DFT results

crystal & case & theory & remark & log10 of the rate constant of crossing the barrier in s⁻¹ (from the adsorbed state, 300 °C) & log10 of the rate constant of crossing the barrier in s⁻¹ (from the adsorbed state, 400 °C) \\
\hline
α-cristobalite SiO2(101) with 4.9 single silanols per nm² & reaction O-H* + Ge2H6 → O-GeH3* + GeH4 (first ligand exchange; GeH3 = germyl), 1.63 nm² cell & transition-state theory on HSE06-D3(BJ)//r²SCAN+rVV10 & r2SCAN+rVV10 missed its lab check on barriers & -5.3 & -2.8 \\
β-Si$_3$N$_4$(0001) (NH$_2$: 6.0/nm², NH: 6.0/nm²) & reaction N-Si(SiCl3)(NH2)2* + NH3 → N-Si(NH2)3* + SiHCl3 (co-reactant's ligand exchange; following N-H* + Si2Cl6 → N-Si(SiCl3)Cl2* + HCl and then N-Si(SiCl3)Cl2* + NH3 → N-Si(SiCl3)Cl(NH2)* + HCl and then N-Si(SiCl3)Cl(NH2)* + NH3 → N-Si(SiCl3)(NH2)2* + HCl; the grafted Si is bonded to one NH of the surface; SiCl3 = trichlorosilyl), periodic cell with a 1.50 nm² cross section & transition-state theory on rev-vdW-DF2//r²SCAN+rVV10 & r2SCAN+rVV10 missed its lab check on barriers & 5.5 & 6.3 \\